Computed values

r2SCAN+rVV10 predicts that Hf<sub>0.5</sub>Zr<sub>0.5</sub>O<sub>2</sub>:Ba (Pca2₁, 9.38% cation-site substitution, 4.69% of O sites vacant for charge balance) (zero stress, one Zr<sub>15</sub>Hf<sub>14</sub>Ba<sub>3</sub>O<sub>61</sub> special quasirandom structure (SQS)) (remark: a more distorted form of the stress-free polar phase is lower) has an effective coordination number around Ba of 7.1, a mean bond distance of Ba to its bonded neighbours of 2.604 Å, an effective coordination number around Hf of 6.4, a mean bond distance of Hf to its bonded neighbours of 2.122 Å, an effective coordination number around Zr of 6.3 and a mean bond distance of Zr to its bonded neighbours of 2.137 Å.

r2SCAN+rVV10 on rev-vdW-DF2 geometries predicts that an ordered monolayer of the thiol C11H24S (R-SH → RS* + ½ H2, R = undecyl) on bare Cu(111) substrate (molecular coverage 5.21 nm⁻², 2 per periodic cell) (remark: not checked against measurements; without the metal adatoms that real thiolates bind) has a SAM formation energy per molecule vs the unfunctionalized surface and gas-phase precursor (negative if exothermic) of -2.23 eV.